When Ti(CH3)Cl3 adsorbed on the (110) facet of Al3Ti with Al as the terminating layer is calculated with detailed balance with unit sticking on r2SCAN+rVV10//rev-vdW-DF2 (remark: the same calculation in rev-vdW-DF2 missed its lab check on binding energies), the log10(k_d/s⁻¹) for desorption at 200 °C is -5.4, the log10(k_d/s⁻¹) for desorption at 300 °C is -1.2 and the log10(k_d/s⁻¹) for desorption at 400 °C is 1.7.
When In on Hf's site next to interstitial H in monoclinic HfO2 (P21/c) (net spin 0 μB at charge 0 and 1 μB at charge -1) is calculated with DFT-HSE06 (remark: one charge is never the lowest (negative U)), the generalized coordinate change ΔQ, charge states 0/-1 is 2.32 amu^½ Å and the largest atomic displacement between the 0 and -1 charge states is 0.19 Å.
When the band of the symmetric N-C stretch of CH3 bonded to N (3 modes per cell) at the reacting site after the step O-H* + Hf(NMe2)4 → O-Hf(NMe2)3* + HNMe2 on OH/4H-SiC(0001) (1 ML, Si on-top sites) (1.0 nm² cell) is calculated with rev-vdW-DF2 (remark: an idealized termination; the product may have lower forms), the intensity-weighted band centre (harmonic) is 933 cm⁻¹.
We ran optB86b-vdW on r2SCAN geometries on Ru impurity in N5Ta4 (I4/m, #87) (rich limits set by the pure elements or spontaneous vacancies, ignoring other compounds) (remark: not checked against measurements; this route is in doubt) and found that its activation energy for interstitial diffusion at equilibrium under Ta-rich conditions, referenced to the most stable site is 5.64 eV and its activation energy for interstitial diffusion at equilibrium under N-rich conditions, referenced to the most stable site is 6.15 eV.